(001)-oriented GeHfTi surface (I4/mmm, tetragonal), 7.4 Å thick film
functional: r2SCAN
DOS near EF (about ±0.2 eV): 1.016 states/eV per atom

Ir2O6Y (P-31m, trigonal)
functional: LDA
remark: not the ground state; doubtful: it includes the strain energy of another functional's geometry
heat of formation: -1.86 eV/atom

P4Rh4SSe3 (R3, rhombohedral)
functional: HSE03
computed band gap: 1.78 eV

BiIn (P-6m2, hexagonal), Ge at the In position, 1/18 substitution
functional: PBEsol
remark: doubtful: the cells may differ in a second way, such as a distortion that only some of them made, so their differences needn't come from the stated change
DOS near EF (about ±0.4 eV): 0.508 states/eV per atom